compacted SiO2 glass, reaction Si-O + HCl → Si-Cl + H-O of one molecule with one Si-O bond, for one 1.65 Å Si–O bond chosen for its low-energy transition state, attacked Si coordinated by 4 O, leaving O by 2 Si, Si–O–Si angle 116° | r2SCAN+rVV10 (remark: not checked against measurements; the glass is a bond-switching model) | reactant complex energy with respect to the isolated molecule and the empty glass: -0.44 eV
monoclinic ZrO2 (space group P21/c), As on O's site, on the O site with 4 Zr neighbours at a mean 2.21 Å, net spin 1 μB at charge +4 and 0 μB at charge +3 | HSE06 (remark: it has rearranged away from the named sites; one charge is never the lowest (negative U); the host also self-traps holes; such values missed their lab check) | emission linewidth at 0 K for hole capture by the +3 charge state: 0.49 eV
wurtzite GaN, phosphorus–calcium complex (PN–CaGa), charge 0, C3v symmetry, local vibrational mode: the highest of 2, 2-fold degenerate, in a phonon gap | HSE06 at r2SCAN's lattice (remark: its lab check passed, but had no case like this) | harmonic vibrational frequency: 461 cm⁻¹
O vacancy near the interface of m-ZrO2(001) on a-SiO2, 3.5 Å into the monoclinic ZrO2 from interface 2, at a site bonded to 3 Zr, Fermi level at the VBM of monoclinic ZrO2, against O2 molecules | HISS (remark: one site in one model; the defect moves or rebonds away from this site; not checked against measurements) | formation energy of the +2 charge state: -2.79 eV
Ta4N5 (space group I4/m), C bound to the N vacancy, the lowest of the inequivalent N sites, C coordinated by 5 Ta, vacancy formation included, C referenced to diamond, removed N to the pure element | r2SCAN (remark: not checked against measurements) | dissolution energy neglecting zero-point vibrations: 1.23 eV
amorphous Ga-Zn-O with Ga:Zn = 1:1, O atom (bonded to 2 Ga and 1 Zn at 1.82 to 1.97 Å), quenched, defect-free, sample ID 6 | LAK on r2SCAN geometries (remark: such values missed their lab check; a learned potential made the glass) | ¹⁷O quadrupolar coupling constant C_Q: 4.22 MHz
ZrCl4 adsorbed on bare rutile-phase GeO2(110), molecularly adsorbed at 0.93 per nm² | ωB97M-V//r2SCAN+rVV10 (remark: not checked against measurements; depends on the slab's thickness) | adsorption energy, negative when adsorption is favourable: -2.57 eV
NiSi2 (space group Fm-3m), C at a vacancy of Ni near Ni on Si's site | RPBE (remark: not checked against measurements; the real crystal may never be dilute in its defects; may not be converged with the cell's size; may depend on the cell's size) | formation energy relative to that of C on Si's site: -0.93 eV
In-Ga-Zn oxide (amorphous, 2:3:1 metal atomic ratio), O atom (bonded to 1 In and 2 Ga; 2.92 Å from the defect) at an O vacancy holding two H (charge +2; as one H on metal and a hydroxyl; the missing O was bonded to 1 In and 2 Ga; nearest metals Ga at 1.8 Å, In at 2.2 Å, Ga at 2.5 Å, Ga at 3.4 Å and Ga at 3.8 Å) | r2SCAN (remark: such values missed their lab check; a learned potential made the glass) | ¹⁷O quadrupolar coupling constant C_Q: 5.91 MHz | quadrupole asymmetry parameter η: 0.34
*CHCHCHCHCCH + *O → *CHCHCCHCCH + *OH on Ir(100) | rev-vdW-DF2 | r(C···H) of the scissile bond in the transition structure: 1.34 Å | forming H-O bond distance at the TS: 1.30 Å | TS imaginary mode frequency with a frozen slab (absolute value): 1441 cm⁻¹ | q_ads(TS), net Bader charge: -1.30 e | ΔZPE‡ (forward): -0.16 eV
Cu (space group Fm-3m), Zr-Cl pair (Zr on Cu's site and Cl on Cu's site), 108-site supercell, 2.56 Å apart, on lattice sites 2.53 Å apart, sharing 2 host neighbours | r2SCAN | shortest Cl-Cu interatomic distance: 2.48 Å | Cl off-site displacement: 0.19 Å
short-circuited Mo(110)/wurtzite Al0.67Sc0.33N(0001)/Mo(110) capacitor, 8 cation planes thick, ordered alloy with zigzag chains of the rarer cation, bcc Mo strained to fit the film, single domain, with Ga in place of all the outermost cations at its top interface, polarized toward the top interface | PBEsol on r2SCAN+rVV10 geometries (remark: not checked against measurements) | E⊥ in the film (normal to the film plane, negative if opposing P): 5.6 MV/cm